With HSE06-D3(BJ)//r²SCAN+rVV10 with a CCSD(T) cluster correction, we obtain for the etch step (*C)3Si• + Br2(g) → (*C)3SiBr + Br(g) (the dangling bond taking Br from Br2) on 4H-SiC(0001) with a monolayer of H (one on each outermost Si atom) (0.98 nm² surface cell) (remark: not checked against measurements; on the hexagonally stacked one of this polytype's two terraces) a desorption energy of the gas-phase product of 0.16 eV.